amorphous HfO2 with 6.7 OH per nm², reaction O-H* + Hf(MeCp)2Me(OMe) → O-Hf(MeCp)2(OMe)* + CH4 (Hf(MeCp)2Me(OMe) = methoxo(methyl)bis(methylcyclopentadienyl)hafnium) at a full inhibitor layer of ethanol (bound by EtOH + OH* → C2H5O* + H2O; 5.9 per nm²), 1.19 nm² cell, gas at 10 Pa / transition-state theory on optB88-vdW//r2SCAN+rVV10 (remark: not checked against measurements; a higher saddle may lie on the way; a surface atom is drawn up, over an unknown barrier; an unconfirmed saddle; one patch of a glass that a learned potential made; with estimated vibrations) / decadic logarithm of the rate coefficient in s⁻¹ for reaction out of the adsorbed state at 250 °C: -21.3
β-Si3N4(0001) with 6.0 OH and 6.0 NH per nm², carrying the product of O-H* + Mo(PhEt)2 → O-Mo(PhEt)(PhEt·H)*, reaction Mo(PhEt)(PhEt·H)* + H2 → MoH(PhEt)* + PhEt·H2, slab cell with a surface area of 1.50 nm² / r2SCAN+rVV10 (remark: not checked against measurements; the reference surface relaxed to a lower form; the slab has a lower form; the surface rearranged as it relaxed) / reaction energy from the separated reactants to the adsorbed products: 0.56 eV / reaction energy to the fully separated products, referenced to the separated reactants: 0.95 eV / energy of desorption of the volatile product: 0.39 eV
clean (001) surface of C54-TiSi₂, H2 adsorbed on a full inhibitor layer of 3-hexyne (bound by hexyne → C6H9* + H*; 2.6 per nm²), slab cell with a surface area of 1.57 nm² / r2SCAN+rVV10 (remark: this method missed its lab check on layers' densities and losses; the slab has a lower form) / energy of molecular adsorption, with negative values meaning bound: -0.12 eV
clean Ru(0001) surface, reaction Hf(MeCp)2Me2 → Hf(MeCp)Me2* + MeCp* (Hf(MeCp)2Me2 = dimethylbis(methylcyclopentadienyl)hafnium) at a full inhibitor layer of aniline (bound by aniline → C6H6N* + ½ H2; 1.9 per nm²), less one molecule per cell,, surface cell area 1.57 nm², p = 10 Pa / transition-state theory on r2SCAN+rVV10 (remark: not checked against measurements; from a constrained structure, not a true saddle; other bonds change too; with estimated vibrations) / log10(A / s⁻¹) for the reaction from the adsorbed state at 250 °C: 13.1 / decadic logarithm of the rate coefficient in s⁻¹ for reaction out of the adsorbed state at 250 °C: 9.8
bare cubic TaN(100), distorted, reaction C2H3O2* → CH3* + CO2 at a full inhibitor layer of acetic acid (bound by AcOH → C2H3O2* + ½ H2; 5.2 per nm²), 1.54 nm² cell / RPBE//r2SCAN+rVV10 (remark: r2SCAN+rVV10 missed its lab check on layers' densities and losses; the ideal slab's distortion is peculiar to this cell) / E_rxn, adsorbed final state: 2.09 eV
clean W(110) surface, reaction SiH2(NEt2)2 → SiH(NEt2)2* + H* (SiH2(NEt2)2 = bis(diethylamino)silane) at a full inhibitor layer of butanethiol (bound by BuSH → C4H9S* + ½ H2; 6.1 per nm²), less one molecule per cell,, surface cell area 1.48 nm², p = 10 Pa / transition-state theory on rev-vdW-DF2//r2SCAN+rVV10 (remark: not checked against measurements; from a constrained structure, not a true saddle; the final products' energy is unknown; the inhibitors move aside, over an unknown barrier; the reference layer relaxed to a lower form; the top may be a constrained point on the way into the layer; with estimated vibrations) / log10 of the site-normalised net rate (s⁻¹) at 150 °C, parallel reactions not considered: -40.8 / log10 of the site-normalised net rate (s⁻¹) at 250 °C, parallel reactions not considered: -33.6 / log10 of the site-normalised net rate (s⁻¹) at 350 °C, parallel reactions not considered: -28.6
bare NiAl(110), reaction [C4H9S]* + MoO2Cl2 → Cl* + [C4H9S]MoO2Cl at a full inhibitor layer of butanethiol (bound by BuSH → C4H9S* + ½ H2; 6.5 per nm²), less one molecule per cell,, 0.92 nm² cell / r2SCAN+rVV10 (remark: not checked against measurements; the reference layer relaxed to a lower form) / reaction energy to the fully separated products, referenced to the separated reactants: 0.24 eV
clean Cu(111) surface, reaction [C2H5O]* + Hf(NMe2)4 → NMe2* + [C2H5O]Hf(NMe2)3 (Hf(NMe2)4 = tetrakis(dimethylamido)hafnium) at a full inhibitor layer of ethanol (bound by EtOH → C2H5O* + ½ H2; 4.7 per nm²), surface cell area 1.48 nm², p = 10 Pa / transition-state theory on r2SCAN+rVV10 (remark: not checked against measurements; from a constrained structure, not a true saddle; the top may be a constrained point on the way into the layer; with estimated vibrations) / Arrhenius activation energy referenced to the adsorbed state at 250 °C: 0.70 eV / decadic logarithm of the rate coefficient in s⁻¹ for reaction out of the adsorbed state at 250 °C: 3.1 / log10 of the fraction of impinging molecules that react at 250 °C: -10.8
unpassivated, adsorbate-free p(2x2) Si₀.₅Ge₀.₅(100) with buckled surface dimers, Si3H8 adsorbed, slab cell with a surface area of 1.22 nm² / transition-state theory on optB88-vdW//r2SCAN+rVV10 (remark: not checked against measurements; one random arrangement of the alloy) / kB T² d ln k_des/dT for molecular desorption at 250 °C: 0.76 eV / log10[k_des,mol (s⁻¹)] at 150 °C: 8.0 / log10[k_des,mol (s⁻¹)] at 250 °C: 9.7 / log10[k_des,mol (s⁻¹)] at 350 °C: 10.9 / log10[k_des,mol (s⁻¹)] at 450 °C: 11.7
clean Mo(110) surface, reaction Ta(NtBu)(NMe2)3 → Ta(NtBu)(NMe2)2* + NMe2* (Ta(NtBu)(NMe2)3 = (tert-butylimido)tris(dimethylamido)tantalum) at a full inhibitor layer of (dimethylamino)trimethylsilane (bound by SiMe3(NMe2) → SiC5H14N* + ½ H2; 2.0 per nm²), less one molecule per cell,, surface cell area 1.54 nm², p = 10 Pa / transition-state theory on r2SCAN+rVV10 (remark: not checked against measurements; with estimated vibrations) / Arrhenius activation energy referenced to the adsorbed state at 250 °C: 0.87 eV / log10(A / s⁻¹) for the reaction from the adsorbed state at 250 °C: 13.1 / decadic logarithm of the rate coefficient in s⁻¹ for reaction out of the adsorbed state at 250 °C: 4.7 / lg(k_rev/s⁻¹), T = 250 °C: 7.0 / log10 of the forward rate per site in s⁻¹ at 250 °C, ignoring the reverse reaction: 4.0
clean Pt(111) surface, reaction MoO2(acac)2 → MoO2(acac)* + acac* (MoO2(acac)2 = bis(acetylacetonato)dioxomolybdenum), surface cell area 1.67 nm², p = 10 Pa / transition-state theory on optB88-vdW//r2SCAN+rVV10 (remark: r2SCAN+rVV10 missed its lab check on sticking probabilities; a lower path may exist; a structure isn't fully relaxed; the saddle covers only part of the step; with estimated vibrations) / decadic logarithm of the rate coefficient in s⁻¹ for reaction out of the adsorbed state at 250 °C: 2.1
clean TiN(100), reaction Hf(OtBu)4 → Hf(OtBu)3* + OtBu* (Hf(OtBu)4 = tetrakis(tert-butoxo)hafnium), surface cell area 1.78 nm², p = 10 Pa / transition-state theory on r2SCAN+rVV10 (remark: this method missed its lab check on sticking probabilities; crowded by its periodic images; the product can fall back, so it assumes a further step that takes 1 s) / log10 of the site-normalised net rate (s⁻¹) at 150 °C, parallel reactions not considered: -10.5 / log10 of the site-normalised net rate (s⁻¹) at 250 °C, parallel reactions not considered: -8.1 / log10 of the site-normalised net rate (s⁻¹) at 350 °C, parallel reactions not considered: -6.5 / log10 of the site-normalised net rate (s⁻¹) at 450 °C, parallel reactions not considered: -5.3
methylated amorphous SiO2 (a model of SiOCH), with 2.8 Si-CH3 and 1.4 OH per nm², reaction CoCp(CO)2 → Co(C5H5)(CO)* + CO (CoCp(CO)2 = dicarbonyl(cyclopentadienyl)cobalt) at a full inhibitor layer of acetic acid (bound by AcOH + OH* → C2H3O2* + H2O; 0.7 per nm²), 1.45 nm² cell, gas at 10 Pa / transition-state theory on HSE06-D3(BJ)//r2SCAN+rVV10 (remark: not checked against measurements; one patch of a glass that a learned potential made; the slab may have a lower form; with estimated vibrations) / log10 of the desorption rate constant of the gaseous product in s⁻¹ at 250 °C: 12.8
hydroxylated wurtzite ZnO(0001) (5.6 bridging OH/nm²), reaction O-[C3H9Si]* + Hf(NMe2)4 → O-Hf(NMe2)3* + [C3H9Si]NMe2 (Hf(NMe2)4 = tetrakis(dimethylamido)hafnium) at a full inhibitor layer of (dimethylamino)trimethylsilane (bound by SiMe3(NMe2) + H* → SiC3H9* + C2H7N; 2.8 per nm²), slab cell with a surface area of 1.44 nm² / rev-vdW-DF2//r2SCAN+rVV10 (remark: not checked against measurements; the polar slab has an unscreened field) / reaction energy from the separated reactants to the adsorbed products: 1.96 eV
bare Si(100), with buckled dimers (p(2×2)) versus amorphous HfO2 with 6.7 OH per nm², initial uptake of Si2H6 with no inhibitor, precursor at 10 Pa / transition-state theory on HSE06-D3(BJ)//r2SCAN+rVV10 (no better than guessing on published processes) (remark: r2SCAN+rVV10 missed its lab check on sticking probabilities; first steps on ideal surfaces, not a film's selectivity; one patch of a glass that a learned potential made; this approach missed its lab check on selectivity) / log10 of the uptake-rate selectivity for bare Si over HfO₂ at 400 °C: 4.1
bare Ru(0001) vs. hydroxylated m-ZrO₂(1̄11), σ(μ-OH) = 4.5 nm⁻², initial uptake of (benzene)(1,3-cyclohexadiene)ruthenium with no inhibitor, partial pressure of the precursor: 10 Pa / transition-state theory on rev-vdW-DF2//r2SCAN+rVV10 (no better than guessing on published processes) (remark: this method missed its lab check on sticking probabilities; first steps on ideal surfaces, not a film's selectivity; the limits are for a further step that takes 1 s or no time; this approach missed its lab check on selectivity; uptake on Ru(0001) may be too high; uptake on ZrO2 may be too low) / lower bound on the orders of magnitude by which uptake is faster on Ru(0001) than on ZrO₂ at 150 °C: 11.8 / lower bound on the orders of magnitude by which uptake is faster on Ru(0001) than on ZrO₂ at 250 °C: 10.7 / lower bound on the orders of magnitude by which uptake is faster on Ru(0001) than on ZrO₂ at 350 °C: 9.9 / upper bound of log_10(r_Ru(0001)/r_ZrO₂), r = uptake rate, at 150 °C: 22.1 / upper bound of log_10(r_Ru(0001)/r_ZrO₂), r = uptake rate, at 250 °C: 19.6 / upper bound of log_10(r_Ru(0001)/r_ZrO₂), r = uptake rate, at 350 °C: 17.3
a-InGaZnO₄ with a surface OH coverage of 6.9 per nm², MoOCl4 adsorbed, slab cell with a surface area of 1.16 nm² / transition-state theory on ωB97M-V//r2SCAN+rVV10 (remark: not checked against measurements; includes a rearrangement of the surface; one patch of a glass that a learned potential made; the adsorbed molecule has a nearly broken bond; the slab has a lower form) / kB T² d ln k_des/dT for molecular desorption at 250 °C: 2.60 eV / log10[k_des,mol (s⁻¹)] at 150 °C: -13.3 / log10[k_des,mol (s⁻¹)] at 250 °C: -7.4 / log10[k_des,mol (s⁻¹)] at 350 °C: -3.3 / log10[k_des,mol (s⁻¹)] at 450 °C: -0.5
W native oxide, modeled as a-WO₃ with 4.1 OH/nm², reaction [C4H9O3P]H* + Hf(NMe2)4 → [C4H9O3P]Hf(NMe2)3* + HNMe2 (Hf(NMe2)4 = tetrakis(dimethylamido)hafnium) at a full inhibitor layer of butylphosphonic acid (bound by BuPO3H2 + OH* → PC4H10O3* + H2O; 1.4 per nm²), less one molecule per cell,, slab cell with a surface area of 1.46 nm² / r2SCAN+rVV10 (remark: not checked against measurements; may be too low, as electrons probably enter the slab's coarsely sampled conduction band; one patch of a glass that a learned potential made) / reaction energy from the separated reactants to the adsorbed products: -2.99 eV / reaction energy to the fully separated products, referenced to the separated reactants: -1.83 eV
clean Co(0001) surface, reaction MoCl5 → MoCl4* + Cl* at a full inhibitor layer of butanal (bound by butanal → C4H7O* + ½ H2; 6.1 per nm²), less one molecule per cell,, surface cell area 1.47 nm², p = 10 Pa / transition-state theory on rev-vdW-DF2//r2SCAN+rVV10 (remark: not checked against measurements; a higher saddle may lie on the way; its electronic state is in doubt; no saddle was found; the adsorbed precursor is ionized, so this holds only at about one per cell; the inhibitors move aside, over an unknown barrier; the product can fall back, so it assumes a further step that takes 1 s; the products lie above the transition state; the rate leaves out the wait in a deeper state, so may be far too fast; the reference layer relaxed to a lower form; with estimated vibrations) / log10 of the site-normalised net rate (s⁻¹) at 250 °C, parallel reactions not considered: -4.5 / log10 of the site-normalised net rate (s⁻¹) at 400 °C, parallel reactions not considered: -6.7 / log10 of the site-normalised net rate (s⁻¹) at 550 °C, parallel reactions not considered: -8.0
Si0.5Ge0.5(100), with OH on each dimer's Si and H on its Ge, on alternate sides of the row versus methylated amorphous SiO2 (a model of SiOCH), with 2.8 Si-CH3 and 1.4 OH per nm², initial uptake of bis(ethylcyclopentadienyl)ruthenium with no inhibitor, partial pressure of the precursor: 10 Pa / transition-state theory on optB88-vdW//r2SCAN+rVV10 (no better than guessing on published processes) (remark: r2SCAN+rVV10 missed its lab check on sticking probabilities; first steps on ideal surfaces, not a film's selectivity; one patch of a glass that a learned potential made; the limits are for a further step that takes 1 s or no time; the slab may have a lower form; this approach missed its lab check on selectivity; uptake on SiOCH may be too high; uptake on hydroxylated SiGe may be too high) / lower limit of log10 of the uptake rate on hydroxylated SiGe over that on SiOCH (150 °C): -0.8 / upper limit of log10 of the uptake rate on hydroxylated SiGe over that on SiOCH (150 °C): 2.9
Si(100)-(2×1), with one H on each dimer atom, carrying the product of Ru(dmbd)(CO)3 → Ru(dmbd)(CO)2* + CO, reaction Ru(dmbd)(CO)2* + H2 → RuH(CO)2(dmbd·H)* (and then RuC8H12O2 leaves to the gas), 1.18 nm² cell / optB88-vdW//r2SCAN+rVV10 (remark: not checked against measurements; an approximate top, which may be no true saddle) / reaction barrier from the adsorbed state: 1.14 eV / transition-state energy relative to the separated reactants: 1.04 eV
hydroxylated monoclinic ZrO₂ (1̄11) surface with a bridging OH density of 4.5 nm⁻², reaction [C2H5O]* + MoCl5 → Cl* + [C2H5O]MoCl4 at a full inhibitor layer of ethanol (bound by EtOH + OH* → C2H5O* + H2O; 4.5 per nm²), surface cell area 1.33 nm², p = 10 Pa / transition-state theory on HSE06-D3(BJ)//r2SCAN+rVV10 (remark: not checked against measurements; from a constrained structure, not a true saddle; in the adsorbed product the ligand only bridges to the surface; the top may be a constrained point on the way into the layer; with estimated vibrations) / log10 of the site-normalised net rate (s⁻¹) at 250 °C, parallel reactions not considered: 3.9 / log10 of the site-normalised net rate (s⁻¹) at 400 °C, parallel reactions not considered: 3.1 / log10 of the site-normalised net rate (s⁻¹) at 550 °C, parallel reactions not considered: 2.5
bare amorphous Al₂O₃ surface, reaction HfCl4 → HfCl3* + Cl* at a full inhibitor layer of aniline (bound by aniline → C6H6N* + H*; 2.7 per nm²), less one molecule per cell,, surface cell area 1.11 nm², p = 10 Pa / transition-state theory on ωB97M-V//r2SCAN+rVV10 (remark: not checked against measurements; one patch of a glass that a learned potential made; the product can fall back, so it assumes a further step that takes 1 s; with estimated vibrations) / log10 of the site-normalised net rate (s⁻¹) at 150 °C, parallel reactions not considered: 0.1 / log10 of the site-normalised net rate (s⁻¹) at 250 °C, parallel reactions not considered: 0.3 / log10 of the site-normalised net rate (s⁻¹) at 350 °C, parallel reactions not considered: 0.3
wurtzite CoO(0001) with 5.7 bridging OH per nm² (a model of cobalt's native oxide), HfCl4 adsorbed on a full inhibitor layer of butylphosphonic acid (bound by BuPO3H2 → PC4H10O3* + H*; 2.8 per nm²), less one molecule per cell,, 1.40 nm² cell / transition-state theory on rev-vdW-DF2//r2SCAN+rVV10 (remark: not checked against measurements; this method nearly closes the oxide's gap; with estimated vibrations) / kB T² d ln k_des/dT for molecular desorption at 250 °C: 2.61 eV / log10[k_des,mol (s⁻¹)] at 150 °C: -13.2 / log10[k_des,mol (s⁻¹)] at 250 °C: -7.3 / log10[k_des,mol (s⁻¹)] at 350 °C: -3.2